gas-phase reaction GaMe2Br → GaMe2 + Br by a collision-limit estimate on r²SCAN-D4//PBE0-D3(BJ) (remark: not checked against measurements) -> upper-bound log10 k(p→∞) at 200 °C, with k in s⁻¹ -27.3, upper-bound log10 k(p→∞) at 300 °C, with k in s⁻¹ -19.7, upper-bound log10 k(p→∞) at 400 °C, with k in s⁻¹ -14.3
gas-phase reaction SiCl3(OSiH3) → SiCl2(OSiH3) + Cl by a collision-limit estimate on ωB97M(2)//PBE0-D3(BJ) (remark: not checked against measurements) -> upper-bound log10 k(p→∞) at 200 °C, with k in s⁻¹ -34.4, upper-bound log10 k(p→∞) at 300 °C, with k in s⁻¹ -25.3, upper-bound log10 k(p→∞) at 400 °C, with k in s⁻¹ -19.0
gas-phase reaction [InH2(OiPr)]2 → 2 InH2(OiPr) by a collision-limit estimate on PBE0-D3(BJ) (remark: not checked against measurements) -> upper-bound log10 k(p→∞) at 200 °C, with k in s⁻¹ -2.0, upper-bound log10 k(p→∞) at 300 °C, with k in s⁻¹ 1.9, upper-bound log10 k(p→∞) at 400 °C, with k in s⁻¹ 4.7
the gas-phase reaction PMe2Cl → PMe2 + Cl by a collision-limit estimate on PBE0-D3(BJ) (remark: not checked against measurements) -> upper-bound log10 k(p→∞) at 200 °C, with k in s⁻¹ -21.8, upper-bound log10 k(p→∞) at 300 °C, with k in s⁻¹ -15.1, upper-bound log10 k(p→∞) at 400 °C, with k in s⁻¹ -10.4
gas-phase reaction Mg(NHMe)2 → Mg(NHMe) + NHMe by a collision-limit estimate on ωB97M(2)//PBE0-D3(BJ) (remark: not checked against measurements) -> upper-bound log10 k(p→∞) at 200 °C, with k in s⁻¹ -14.7, upper-bound log10 k(p→∞) at 300 °C, with k in s⁻¹ -8.8, upper-bound log10 k(p→∞) at 400 °C, with k in s⁻¹ -4.7
gas-phase reaction InMe2(SiMe3) → InMe2 + SiMe3 by a collision-limit estimate on ωB97M-V//PBE0-D3(BJ) (remark: not checked against measurements) -> upper-bound log10 k(p→∞) at 200 °C, with k in s⁻¹ -10.7, upper-bound log10 k(p→∞) at 300 °C, with k in s⁻¹ -5.6, upper-bound log10 k(p→∞) at 400 °C, with k in s⁻¹ -2.1
gas-phase reaction V(tBu)Cl3 → VCl3 + tBu by a collision-limit estimate on PBE0-D3(BJ) (remark: not checked against measurements) -> upper-bound log10 k(p→∞) at 200 °C, with k in s⁻¹ 3.4, upper-bound log10 k(p→∞) at 300 °C, with k in s⁻¹ 6.3, upper-bound log10 k(p→∞) at 400 °C, with k in s⁻¹ 8.2
the gas-phase reaction [HfPh4]2 → 2 HfPh4 by a collision-limit estimate on ωB97M(2)//PBE0-D3(BJ) (remark: not checked against measurements) -> upper-bound log10 k(p→∞) at 200 °C, with k in s⁻¹ 10.2, upper-bound log10 k(p→∞) at 300 °C, with k in s⁻¹ 12.4
gas-phase reaction GaEt → Ga + Et by a collision-limit estimate on ωB97M(2)//PBE0-D3(BJ) (remark: not checked against measurements) -> upper-bound log10 k(p→∞) at 200 °C, with k in s⁻¹ -9.9, upper-bound log10 k(p→∞) at 300 °C, with k in s⁻¹ -5.3, upper-bound log10 k(p→∞) at 400 °C, with k in s⁻¹ -2.0
gas-phase reaction Al(MeCp)3 → Al(MeCp)2 + MeCp by a collision-limit estimate on PBE0-D3(BJ) (remark: not checked against measurements) -> upper-bound log10 k(p→∞) at 200 °C, with k in s⁻¹ -7.5, upper-bound log10 k(p→∞) at 300 °C, with k in s⁻¹ -2.5, upper-bound log10 k(p→∞) at 400 °C, with k in s⁻¹ 1.0
gas-phase reaction SiCl(OH)3 → Si(OH)3 + Cl by a collision-limit estimate on PBE0-D3(BJ) (remark: not checked against measurements) -> upper-bound log10 k(p→∞) at 200 °C, with k in s⁻¹ -36.2, upper-bound log10 k(p→∞) at 300 °C, with k in s⁻¹ -26.9, upper-bound log10 k(p→∞) at 400 °C, with k in s⁻¹ -20.3
the gas-phase reaction Co(MeCp)(CO)2 → Co(CO)2 + MeCp by a collision-limit estimate on PBE0-D3(BJ) (remark: not checked against measurements) -> upper-bound log10 k(p→∞) at 200 °C, with k in s⁻¹ -15.7, upper-bound log10 k(p→∞) at 300 °C, with k in s⁻¹ -9.5, upper-bound log10 k(p→∞) at 400 °C, with k in s⁻¹ -5.2
gas-phase reaction Mg(acac)2(NH3) → Mg(acac)2 + NH3, acac: acetylacetonato by a collision-limit estimate on PBE0-D3(BJ) (remark: not checked against measurements) -> upper-bound log10 k(p→∞) at 200 °C, with k in s⁻¹ 10.4, upper-bound log10 k(p→∞) at 300 °C, with k in s⁻¹ 11.4, upper-bound log10 k(p→∞) at 400 °C, with k in s⁻¹ 12.1
gas-phase reaction V(O)H3 → V(O)H2 + H by a collision-limit estimate on r²SCAN-D4//PBE0-D3(BJ) (remark: not checked against measurements) -> upper-bound log10 k(p→∞) at 200 °C, with k in s⁻¹ -7.5, upper-bound log10 k(p→∞) at 300 °C, with k in s⁻¹ -3.2, upper-bound log10 k(p→∞) at 400 °C, with k in s⁻¹ -0.1
gas-phase reaction SiH3(tBu) → SiH3 + tBu by a collision-limit estimate on CCSD(T)//PBE0-D3(BJ) (remark: not checked against measurements) -> upper-bound log10 k(p→∞) at 200 °C, with k in s⁻¹ -16.8, upper-bound log10 k(p→∞) at 300 °C, with k in s⁻¹ -10.5, upper-bound log10 k(p→∞) at 400 °C, with k in s⁻¹ -6.1
gas-phase reaction InH2(OMe) → InH(OMe) + H by a collision-limit estimate on ωB97M-V//PBE0-D3(BJ) (remark: not checked against measurements) -> upper-bound log10 k(p→∞) at 200 °C, with k in s⁻¹ -15.4, upper-bound log10 k(p→∞) at 300 °C, with k in s⁻¹ -9.7, upper-bound log10 k(p→∞) at 400 °C, with k in s⁻¹ -5.7